{"formula": "Cr₂DySi₂", "sg": "I4/mmm", "xc": "r2SCAN", "density of states at the Fermi level [per eV per atom]": 0.42}
{"formula": "OZr₂", "sg": "Pnnm", "xc": "r2SCAN", "density of states at the Fermi level [per eV per atom]": 0.39}
{"formula": "Al₃Ga₃Ti₂", "sg": "Pmmm", "xc": "r2SCAN", "density of states at the Fermi level [per eV per atom]": 0.54}
{"formula": "CaNiPN", "sg": "P4/nmm", "xc": "r2SCAN", "density of states at the Fermi level [per eV per atom]": 0.37}
{"formula": "IrMnNi₁₄", "sg": "Amm2", "xc": "r2SCAN", "density of states at the Fermi level [per eV per atom]": 1.07}
{"formula": "HfIrPd₂", "sg": "P4/mmm", "xc": "r2SCAN", "density of states at the Fermi level [per eV per atom]": 0.72}
{"formula": "In₂Se₆Ta₂Ti", "sg": "C2/m", "xc": "r2SCAN+rVV10", "density of states at the Fermi level [per eV per atom]": 0.32}
{"formula": "Na₅O₆Te", "sg": "C2/m", "xc": "r2SCAN", "density of states at the Fermi level [per eV per atom]": 0.55}